formula, symmetry, functional, electronic permittivity by r2SCAN
hexagonal KNbS₂, No. 194, DFT-r2SCAN, 10.65
CuMg2InTe4, I-42m, DFT-r2SCAN, 7.43
rhombohedral Cd₃Ge₂Se₂Te₃, No. 160, DFT-r2SCAN, 13.88
monoclinic AgCuHgI₆Zn, No. 5, DFT-r2SCAN, 5.21